Computed values

compound  system  theory  remark  log10 of the equilibrium site occupancy (fraction of sites) by the intact molecule at 250 °C, neglecting reactions
methylated amorphous SiO2 (a model of SiOCH), with 2.8 Si-CH3 and 1.4 OH per nm²  tricarbonyl(1,3-cyclohexadiene)ruthenium adsorbed on a full inhibitor layer of bis(dimethylamino)dimethylsilane (bound by SiMe2(NMe2)2 + H* → SiC4H12N* + C2H7N; 0.7 per nm²), 1.45 nm² cell, gas at 10 Pa  transition-state theory on ωB97M-V//r2SCAN+rVV10  not checked against measurements; one patch of a glass that a learned potential made; the slab may have a lower form; with estimated vibrations  -8.3